First-principles data

According to WC, zinc-blende Si0.5Ge0.5 (remark: doubtful: it includes the strain energy of another functional's geometry) has a mixing enthalpy (reference states: Ge and Si, both in space group Fd-3m) of 17.84 meV/atom.